Simulation summary

Compound & System & Method & Remark & Result \\
\hline
(0001) surface of β-Si₃N₄ covered with NH₂ (6.0 nm⁻²) and NH (6.0 nm⁻²) & reaction N-W(NtBu)2(NMe2)* + NH3 + NH3 → N-W(NtBu)2(NH2)* + HNMe2 + NH3 (co-reactant's ligand exchange; following N-H* + W(NtBu)2(NMe2)2 → N-W(NtBu)2(NMe2)* + HNMe2; the grafted W is bonded to one NH of the surface), 1.50 nm² cell & rev-vdW-DF2//r2SCAN+rVV10 & not checked against measurements & co-adsorption energy of both molecules before reaction, negative if bound -0.70 eV; overall reaction energy ΔE (isolated reactants → isolated products) 0.37 eV; ΔE_rxn (separated reactants → separated products, best site found) 0.25 eV; energy change on going from infinitely separated reactants to surface-bound products, before any desorb 0.38 eV; E_des (both gaseous products) -0.01 eV \\
α-cristobalite SiO₂(101) with 4.9 NH₂ per nm² & etch step (*O)SiF3 + HF(g) + NH3(g) → *OH + NH3(g) + SiF4(g) (HF breaking the last Si-O back bond, with NH3 as the proton's relay; once the site has reacted with 2 HF), 1.63 nm² cell & HSE06-D3(BJ)//r2SCAN+rVV10 & not checked against measurements; the surface is metastable, as it has a lower form & co-adsorption energy of the two reactant molecules (negative if bound) -1.25 eV; overall reaction energy (isolated reactants to isolated products) 0.33 eV; reaction energy ΔE at the most favourable site found (isolated reactants to isolated products) 0.01 eV; final-state energy relative to the separated reactants (products still adsorbed) -0.86 eV \\
Ge(111) with a monolayer of H (one on each outermost Ge atom) & etch step (*Ge)GeH(OH)2 + HF(g) + H2O(g) → *GeH + GeHF(OH)2(g) + H2O(g) (HF breaking the last Ge-Ge back bond, with H2O as the proton's relay), 1.25 nm² cell & HSE06-D3(BJ)//r2SCAN+rVV10 & not checked against measurements & co-adsorption energy of the two reactant molecules (negative if bound) -1.10 eV; overall reaction energy (isolated reactants to isolated products) 0.11 eV; final-state energy relative to the separated reactants (products still adsorbed) -0.47 eV; energy to remove the two co-adsorbed product molecules to the gas phase 0.58 eV \\